Q: What does TASK give for davemaoite (CaSiO₃) [No. 221] (remark: doubtful)?
A: The harmonic mean of the directional hole effective masses is 1.422 m0.

Q: What does DFT-HSE06 give for SiO₂ [No. 182] (-3% uniaxial strain along [1-100]) (remark: doubtful: the cells may differ in a second way, such as a distortion that only some of them made, so their differences needn't come from the stated change)?
A: The electron effective mass m* is 0.56 m0.
As measured, SiO2 (amorphous) has an electron mass of 0.5 m_e (film, tunnelling effective mass, thermally grown thin oxide, Fowler-Nordheim tunnelling).